Simulation summary

Cd3Sb2 [Pn-3m]
functional: PBEsol
remark: without LO-TO splitting
highest phonon wavenumber at q = 0 (without LO–TO splitting): 130 cm⁻¹

PbCl₂, atomically thin sheet, lattice fixed to that of PbBr₂
functional: PBE
m_e*: 0.45 m0

Be₁₅V₆Mn₈ [Fm-3m, No. 225]
functional: PBE
magnetic moment per atom: 0.00 Bohr magnetons per atom

HfSeTe [P3m1, No. 156]
functional: LDA
heat of formation: -1.07 eV per atom

HfZrO4 [Pc]
functional: PBEsol
remark: doubtful
m_e*: 2.00 m0

GaB5N3As3 [P3m1], at 4.5 GPa
functional: r2SCAN+rVV10
volume per atom: 10.4 Å^3/atom

Nb3V3C4 [P4mm], at 2.5 GPa
functional: PBEsol
magnetic moment per atom: 0.11 Bohr magnetons per atom

Sc4AlGaN6 [C2]
functional: HSE03
computed minimum direct energy gap: 2.489 eV